Calculated properties

HISS gives Co substituting for Hf (CoHf) in monoclinic HfO$_2$ (P2$_1$/c) (net spin 5 μB at charge 0 and 4 μB at charge -1) (remark: the same atoms are lower as another defect; such values missed their lab check) a vertical emission energy if radiative (electron capture at charge 0) of 3.72 eV and a vertical photoionization energy (electron release from charge -1) of 6.57 eV. B2GP-PLYP-D3(BJ)//ωB97X-D3(BJ) gives the gas-phase ion-pair formation e⁻ + Zr(OMe)2 → Zr(OMe)⁺ + OCH3⁻ + e⁻ (remark: not checked against measurements; a ground state's spin is unsure) a thermochemical threshold energy at 0 K of 9.37 eV. r²SCAN + transition-state theory with r²SCAN vibrations gives Al$_2$Ti (Cmmm) (stoichiometric crystal, with the a axis shorter than b) (remark: this method missed its lab check on diffusion in compounds; a lower path may exist) a Arrhenius activation energy at 300 °C of the net-transport (not tracer) diffusivity of Al (along b) of 3.52 eV, a log10 of the net-transport (not tracer) diffusivity of Al in cm²/s at 100 °C (along b) of -48.0, a log10 of the net-transport (not tracer) diffusivity of Al in cm²/s at 300 °C (along b) of -31.4, a log10 of the net-transport (not tracer) diffusivity of Al in cm²/s at 400 °C (along b) of -26.8, a prefactor of the net-transport (not tracer) diffusivity of Al (along b) of 0.3 cm²/s and an activation volume of the net-transport (not tracer) diffusivity of Al (along b) of 0.94 atomic volumes. r²SCAN+rVV10 predicts that wurtzite Al$_{0.75}$Sc$_{0.25}$N doped with 16.7% Ga on the cation sites ((0001) film at -3% biaxial strain, one quasi-random Al28Sc12Ga8N48 cell) has an effective coordination number of N of 3.8 and a mean bond length of N of 1.915 Å. PBE0-D3(BJ)/SMD//B3LYP-D4 gives the aqueous cleavage of the In-O bond of [In(OH)3-OSi(OH)3]⁻ (a cluster model of a silicate of In) by HF with H3O⁺ (3 further explicit waters, etchant at 1 mol/L, its parts already together, a path on which the metal first binds the new group) (remark: this method missed its lab check; the metal has fewer neighbors than in many solids, so may react far more easily than its film; the metal may hold too few waters; ωB97M-V's barriers on metals are below measured ones; forms with a further bridge, which can be much lower, were left out) a Gibbs energy barrier at 25 °C (largest rise from the reactants or any minimum reached first) of 28.4 kJ/mol and a log10 of the Eyring rate per bond in s⁻¹ (25 °C, 1 mol/L of preassociated etchant) of 7.8. vdW-DF2 gives Hf(OMe)4 adsorbed on W(110), with half a layer of O in threefold hollows (2×1) (coverage 0.88 per nm², intact) a shortest bond from adsorbate Hf to surface O of 2.19 Å. PBEsol ΔSCF on r²SCAN+rVV10 geometries gives an O atom (bonded to C, and to Si of the surface) of intact adsorbed acetylacetone (enol) on dried amorphous SiO2, with strained, exposed Si and 1.4 free OH per nm² (coverage 0.69 per nm²) (remark: its lab check passed, but had no case like this; one small patch, and a learned potential made the glass; the surface is metastable, as it has a lower form; at best metastable, as a reacted form is lower) a core-level O 1s binding energy (from the vacuum level of the adsorbate-free surface, calibrated to one measured line) of 538.82 eV and a core-level O 1s binding-energy shift (relative to the substrate's own line) of 0.64 eV. r²SCAN+rVV10//rev-vdW-DF2 gives the reaction tmeda* → CH3N(CH3)CH2CHN(CH3)CH3* + H* on Ni/Si-terminated NiSi(010) (axes b < a < c) (tmeda: tetramethylethylenediamine) (remark: the same calculation in rev-vdW-DF2 missed its lab check) an activation barrier from the adsorbed reactant of 1.21 eV and an energy of the transition state relative to the gas-phase reactant of -0.67 eV. optB88-vdW//r²SCAN+rVV10 predicts that the reaction BuCCH → C6H10* (in which the surface's Si-N bond parts; BuCCH = 1-hexyne) on amorphous Si3N4 with 4.3 NH2 and 4.3 NH per nm² (1.16 nm² cell) (remark: not checked against measurements; its edge-sharing tetrahedra may be unusually reactive; one patch of a glass that a learned potential made; the slab has a lower form) has a reaction energy (from the separated reactants to the adsorbed products) of -1.76 eV. HSE06 ΔSCF on r²SCAN+rVV10 geometries gives a surface Al atom (bonded to 5 O, and to O of the adsorbate; 1.8 Å below the adsorbate-free surface's top heavy atom) beside intact adsorbed Ti(OMe)4 on amorphous Al$_2$O$_3$ surface at a coverage of 7.2 OH per nm² (coverage 0.90 per nm²) (remark: its lab check passed, but had no case like this; one small patch, and a learned potential made the glass; the surface is metastable, as it has a lower form) a core-level Al 2p3/2 binding-energy shift (relative to the substrate's own line) of 0.81 eV. HSE06 on r²SCAN geometries predicts that an O atom (bonded to 3 In and 1 Ga at 1.91 to 2.34 Å) in amorphous multicomponent oxide with In, Ga and Zn cations in a mole ratio of 2:1:3 (defect-free, quenched sample 1) (remark: such values missed their lab check; a learned potential made the glass) has a quadrupole coupling C_Q of ¹⁷O of 2.77 MHz. RPBE predicts that the Σ55 (9-52)[11-2] symmetric tilt grain boundary in bcc Mo (remark: the same calculation in r2SCAN missed its lab check) has a grain boundary energy of 1.986 J/m². DFT-r2SCAN gives InP:S (F-43m, N_S = 7.3×10²⁰ cm⁻³, 3.7% of P sites) (periodic array of neutral dopants, at the undoped r2SCAN+rVV10 lattice, no spin-orbit coupling) (remark: not checked against measurements; the Fermi level is uncertain; the sampled k-points may miss some valleys) a Fermi level above the conduction band edge of 1.019 eV. CCSD(T)//ωB97X-D3(BJ) gives the gas-phase dissociative ionization e⁻ + CoI(CO) → Co(CO) + I⁺ + 2 e⁻ (remark: not checked against measurements; includes a large, rough spin-orbit shift) a thermochemical threshold energy at 0 K of 13.66 eV. DFT-HSE06 gives Re substituting for Al (ReAl) in wurtzite AlN a distance from the Re atom to its nearest neighbour, N (charge -2) of 1.85 Å and a displacement of the Re atom from the lattice site (charge -2) of 0.65 Å. r²SCAN+rVV10 predicts that a loss peak (mostly the Si-H stretch of SiH bonded to three Si) in the infrared difference spectrum (after less before, reacting groups only, field normal to the surface, 20 cm-1 line width) of the step SiH3CH3(g) → SiH2CH3* + H* (at two bonded surface atoms (bare Si and bare Si)) on otherwise H-covered Si(110) (1.3 nm² cell) (remark: the product may have lower forms) has a harmonic wavenumber of 2162 cm-1. r²SCAN+rVV10 gives an F atom (in F4S, which has no bond to the surface; bonded to S; F-S 1.69 Å; one of 2 alike) of reacted SF6 (split into F4S (with no bond to the surface) and 2 × F (on Si)) on Si$_{0.5}$Ge$_{0.5}$(100)-(2×1) slab whose dimer atoms each carry one H (coverage 0.82 per nm²) (remark: one random arrangement of the alloy; other products may be lower) a height above the adsorbate-free surface's top heavy atom of 1.7 Å. DFT-PBEsol gives P42/nmc tetragonal HfO$_2$:(Y,F), Y on 6.25% of cation sites, F on 3.12% of anion sites (stress-free, one quasi-random Hf30Y2O62F2 cell) (remark: not checked against measurements; the tetragonal cell is distorted, and is tetragonal only on average) a shortest edge of the pseudocubic cell of 5.086 Å, a middle edge of the pseudocubic cell of 5.086 Å and a longest edge of the pseudocubic cell of 5.179 Å. transition-state theory with Eckart tunneling on r²SCAN-D4//ωB97X-D3(BJ) gives the gas-phase abstraction AlH(CH3)2 + NH2 → Al(CH3)2 + NH3 (remark: in ωB97M-V at 300 °C it's limited by collisions, so only an upper bound; overstated, as the saddle lies below the reactants) a log10 of the rate constant in cm³ molecule⁻¹ s⁻¹ (100 °C, high-pressure limit) of -9.2, a log10 of the rate constant in cm³ molecule⁻¹ s⁻¹ (200 °C, high-pressure limit) of -9.2, a log10 of the rate constant in cm³ molecule⁻¹ s⁻¹ (300 °C, high-pressure limit) of -9.1 and a log10 of the rate constant in cm³ molecule⁻¹ s⁻¹ (400 °C, high-pressure limit) of -9.1. r²SCAN+rVV10 predicts that wurtzite AlN doped with 33.3% Gd on the cation sites ((0001) film at -2% biaxial strain, one quasi-random Al32Gd16N48 cell) has a mean Bader charge of Al of 2.48 e, a mean Bader charge of Gd of 1.84 e and a mean Bader charge of N of -2.27 e. B2GP-PLYP-D3(BJ)//ωB97X-D3(BJ) gives the gas-phase EI fragmentation pathway GeH$_2$(NH$_2$)$_2$ + e⁻ → [GeH$_2$(NH$_2$)]⁺ + NH$_2$ + 2e⁻ (remark: not checked against measurements) a thermochemical threshold energy at 0 K of 10.36 eV. r²SCAN ΔSCF on r²SCAN+rVV10 geometries gives a surface Co atom (bonded to 9 Co, and to Cl and Mo of the adsorbate; 0.2 Å above the adsorbate-free surface's top heavy atom) beside the adsorbed product of the step MoO2Cl2 → MoOCl2* + O* on Co(0001) (clean surface) (coverage 1.19 per nm²) (remark: its lab check passed, but had no case like this; its calibration, in a metal, may not carry over; the product may have lower forms; about the mean of a spin-split line) a core-level Co 2p3/2 binding energy (from the Fermi level, calibrated to one measured line) of 778.32 eV. DFT-r2SCAN gives C on O's site in β-Ga2O3 (C2/m) (charge -1, at a 3-fold site of O, Cs symmetry, local vibrational mode: the 2nd highest of 2) (remark: its lab check passed, but had no case like this) an isotope shift of the harmonic wavenumber (¹³C in place of ¹²C at the defect's C) of -29.4 cm-1. LAK on r²SCAN geometries predicts that an O atom (bonded to 3 In and 1 Zn at 1.96 to 2.41 Å) in amorphous multicomponent oxide with In, Ga and Zn cations in a mole ratio of 4:2:3 (defect-free, quenched sample 6) (remark: such values missed their lab check; a learned potential made the glass) has a quadrupole coupling C_Q of ¹⁷O of 2.44 MHz.